Simulation summary

formula & symmetry & functional & atomic volume [Å3/atom] \\
\hline
EuRb2Cl4 & I4/mmm & r2SCAN+rVV10 & 35.8 \\
Pd2Sr6O & P21/c & DFT-r2SCAN & 32.1 \\
Ag3Ba5 & I4/mcm & DFT-r2SCAN & 41.3 \\
Ca6AsP2I3 & C2/m & r2SCAN+rVV10 & 29.6 \\
Al4Ga2NiLa & P4/mmm & DFT-r2SCAN & 18.0 \\
RhAgLi2Cl6 & R3 & DFT-r2SCAN & 20.1 \\
IrCs2Cl4F2 & C2/m & r2SCAN+rVV10 & 25.7 \\
C8H8F6N2O4S2 & Cc & r2SCAN+rVV10 & 10.7 \\